DFT results

[DFT-HSE06] (010) Rb2MgZn2Se4 surface (space group C2/m), 8.0 Å film: average nearest-neighbour interatomic distance = 2.618 Å, slab thickness between the outermost nuclei = 6.619 Å, shortest interatomic distance = 2.285 Å
[rVV10] ordered ZrSe1.5Te0.5 (space group Cc): mean density of states in a window of roughly ±0.4 eV centred on EF = 0.176 states/eV per atom
[r2SCAN+D4] LuOBr (space group R-3m), sheet, 2 layers: electron affinity = 3.21 eV
[DFT-r2SCAN] TiMo3Si2C6 (space group P3m1), niobium-on-titanium substitution, 1 in 4: substitutional energy = 0.91 eV
[HSE06+D3(BJ)] ZrTe2S6 (space group C2/m), gallium-on-tellurium substitution, 1 in 6: computed maximum bandgap in the neighbourhood of the Fermi energy = 1.446 eV, computed ε(lowest unoccupied) − ε(highest occupied) = 0.000 eV
[DFT-PBEsol] Sr2Sn3O8 (space group C2/m), phosphorus-on-oxygen substitution (site 2 of 3), 1 in 16: M_tot per cell = 1 Bohr magnetons, max. atomic spin moment ms = 0.505 Bohr magnetons
[DFT-PBEsol] Mn5BGe3 (space group P63/mcm), neutral H interstitial, 36-atom cell, from the pure elements: defect formation energy = 0.74 eV
[DFT-HSE06] MgPbSnS3 (space group P3m1), (11-20) surface, 4.0 Å film: computed VBM–CBM gap = 3.07 eV
[WC] ordered BaMg0.5Zn1.5Si2 (space group P-4m2), lead-on-silicon substitution (site 1 of 3), 25% Pb: mean density of states in a window of roughly ±0.4 eV centred on EF = 0.219 states/eV per atom
[DFT-HSE06] Ba2S5O (space group C2): formation energy per atom = -1.15 eV atom⁻¹
[DFT-HSE06] Ti3Ir2In3 (space group P-62m), (10-10) surface, 12.6 Å film (remark: doubtful: it includes the strain energy of another functional's geometry): surface energy σ = 1.97 J/m²
[DFT-PBEsol] Ga5AlP5Sb (space group Pmm2): formation energy per atom = -0.34 eV atom⁻¹